DFT results

MgCd₂ZnS₄ [P3m1] | PW91 | reciprocal of the direction-averaged inverse hole effective mass: 0.512 m_e
K₄BePAs [R3m] | RPBE+D3 (remark: doubtful) | reciprocal of the direction-averaged inverse hole effective mass: 2.838 m_e